KLaSn2Te2O12 (P312) by r2SCAN -> volume 15.1 Å³/atom
Zr3ScSb2Te2 (P-3m1, no. 164), spin-unpolarized by r2SCAN+rVV10 -> volume 25.0 Å³/atom